Task: estimate the B3LYP-D4/C-PCM with no outer waters result for [Zn(C2H8N2)(OH)(H2O)2]+ in aqueous media (distorted trigonal bipyramidal, singlet, ligand bound by 2 amine N; ligand, in any protonation state: ethylenediamine).
Answer: shortest bond length from Zn to the ligand's amine N 2.095 Å, longest bond length from Zn to the ligand's amine N 2.161 Å, r(Zn-OH) 1.923 angstrom, minimum Zn–O(H2O) bond distance 2.133 angstrom and maximum Zn–O(water) bond length 2.314 angstrom